formula, symmetry, case, functional, remark, result
Br5Cs2IPb2, Cmmm, +0.8% biaxial strain parallel to (010), DFT (PBEsol), -, "energy relative to the unstrained cell 0.778 meV/atom; mean in-plane stress, positive in tension 0.400 GPa"
MgBrI, P3m1, "+1.6% uniaxial strain along [11-20], other dimensions held", DFT (LDA), -, "energy relative to the unstrained cell 1.108 meV/atom; uniaxial stress, positive in tension 0.874 GPa"
W7Nb, P-4m2, +1.6% uniaxial strain along [100], DFT (PBEsol), -, "energy relative to the unstrained cell 6.045 meV/atom; uniaxial stress, positive in tension 8.117 GPa"
andalusite (Al2O5Si), -, +4.5% [001] uniaxial strain, rigid-ion Morse (force field), -, "energy relative to the unstrained cell 16.05 meV/atom; uniaxial stress, positive in tension 10.58 GPa"
CdPb3Te4, Pm-3m, +1.6% biaxial strain in the (001) plane, DFT (PBEsol), -, "energy relative to the unstrained cell 6.053 meV/atom; mean in-plane stress, positive in tension 1.820 GPa"
CsRbSnI6, F-43m, +0.75% uniaxial strain along [111], PBEsol+D3(BJ), -, "energy relative to the unstrained cell 0.189 meV/atom; uniaxial stress, positive in tension 0.214 GPa"
Ca3SiO, Imma, -2% biaxial strain in the (001) plane, DFT (PBE), -, "energy relative to the unstrained cell 7.581 meV/atom; mean in-plane stress, positive in tension -2.846 GPa"
Ge5Na, P-42_1m, "+2% [110] uniaxial strain, lateral dimensions fixed", DFT (PBEsol), doubtful, energy relative to the unstrained cell 3.330 meV/atom